Crystal	System	Method	Remark	Energy relative to 0.25 perovskite CaTiO3 + 0.75 perovskite BaZrO3 [meV per formula unit]
perovskite CaTiO₃:Ba,Zr (6 Ba_Ca + 6 Zr_Ti per 8 f.u.)	one quasi-random cell, stress-free	GGA-PBEsol	not checked against measurements; the perovskite cell's tilts and polarity may come from its cation order	188.4